Simulation summary

HSE run on 3C-SiC (F-43m), O on C's site, 3C polytype, charge +1, spin 1/2, about Td symmetry, nucleus: C with 4 Si at 1.88 to 1.89 Å, 3.5 Å from the atom with the most spin, mean of 12 alike (remark: the cell is far too small for this state) finished: ¹³C Fermi contact term a = 1.54 MHz, ¹³C anisotropic hyperfine parameter b (A∥ = a + 2b) = -0.06 MHz, spin-up minus spin-down electron count in the atom's Voronoi cell = 0.002 electrons, PAW-sphere p spin population of the atom = -0.001 electrons